ωB97M-V//ωB97X-D3(BJ) run on gaseous MoCp2F, name: bis(cyclopentadienyl)fluoromolybdenum (remark: not checked against measurements) finished: adiabatic ionization energy = 6.09 eV, vertical electron affinity = 0.33 eV, adiabatic electron affinity = 0.75 eV, anion vertical detachment energy = 1.01 eV
B2GP-PLYP-D3(BJ)//ωB97X-D3(BJ) run on gaseous IrS2, name: iridium disulfide (remark: not checked against measurements; a ground state's spin is unsure) finished: adiabatic ionization energy (the cation is rearranged) = 9.24 eV